Computed values

Calculations on substitutional strontium on the aluminum site (Sr_Al) in aluminum nitride (charge 0, spin 1/2, about Cs symmetry, nucleus: Al with 4 N at 1.86 to 1.93 Å, 1.93 Å from the atom with the most spin) with HSE06 hybrid DFT (remark: the isotropic part lacks core polarization) yield a principal ²⁷Al hyperfine coupling of smallest magnitude of -17.9 MHz, an intermediate-magnitude principal component of A(²⁷Al) of -19.9 MHz and a ²⁷Al principal hyperfine constant Aii (largest in magnitude) of -20.6 MHz.
Calculations on a defect pair of substitutional zinc on the aluminum site and substitutional carbon on the oxygen site (Zn_Al–C_O) in α-aluminum oxide in R-3c (charge +2, spin 1/2, about C1 symmetry, nucleus: Al with 5 O at 1.84 to 1.99 Å and 1 C at 2.18 Å, 2.18 Å from the atom with the most spin) with HSE06 hybrid DFT (remark: the isotropic part lacks core polarization) yield a principal ²⁷Al hyperfine coupling of smallest magnitude of 11.5 MHz, an intermediate-magnitude principal component of A(²⁷Al) of 11.8 MHz and a ²⁷Al principal hyperfine constant Aii (largest in magnitude) of 29.2 MHz.